## a Ga dangling bond (backed by two As and one O) near the interface of Al2O3 on cation-terminated In0.5Ga0.5As(001), 0.5 Å into the In0.5Ga0.5As from interface 2, the lower cation-terminated (001) face of In0.5Ga0.5As against Al2O3, total charge +1, reaction: Ga-H → bare Ga + H in a nearby bond
HSE06 results
remark: one path at one site in one model; the bonds that change differ from those named; an end point may not be fully relaxed; not checked against measurements
energy of the transition state relative to the neutral passivated site alone and a hole at the valence edge of In0.5Ga0.5As: 1.05 eV